Computed values

the (100) PtZnCaGe2 surface (No. 119) (8.3-Å-thick slab) was studied in DFT (PBEsol), where its vacuum work function equals 3.98 eV.
The (001) surface of MnNi2 (I41/amd) (21.5 Å film) was studied in HSE06 hybrid DFT, where its vacuum work function equals 4.38 eV.
the (10-10) Cu3La2Si surface (No. 194) (4.8-Å-thick slab) was studied in DFT (PBEsol), where its vacuum work function equals 2.54 eV.
the (101) MnZr5Sb2 surface (No. 140) (12.2-Å-thick slab) was studied in DFT (PBEsol), where its vacuum work function equals 3.55 eV.
the (100) CuNpPO surface (No. 129) (3.7-Å-thick slab) was studied in optPBE-vdW, where its vacuum work function equals 4.23 eV.
Within DFT-LDA, the (010) VTi2Si3 surface (No. 38) (3.7-Å-thick slab) is found to have a vacuum work function of 4.72 eV.
Within HSE06 hybrid DFT, the (110) AlPtRuTi surface (No. 99) (8.9-Å-thick slab) is found to have a vacuum work function of 4.60 eV.
the (100) neptunium surface (No. 129) (9.1-Å-thick slab) was studied in MS-B86bl, where its vacuum work function equals 3.38 eV.
Within DFT (PBEsol), the (001) InAg2Au3 surface (No. 10) (6.4-Å-thick slab) (remark: doubtful: the k-mesh, or the interpolation on it, may be too coarse) is found to have a vacuum work function of 4.62 eV.
the (010) CoFe4 surface (No. 69) (7.9-Å-thick slab) was studied in HSE06 hybrid DFT, where its vacuum work function equals 4.87 eV.
Within DFT (PBEsol), the (100) SnZn2Sc2 surface (No. 127) (6.8-Å-thick slab) is found to have a vacuum work function of 3.56 eV.
Within HSE06 hybrid DFT, the (110) AgAuSb surface (No. 216) (9.1-Å-thick slab) (remark: doubtful) is found to have a vacuum work function of 4.80 eV.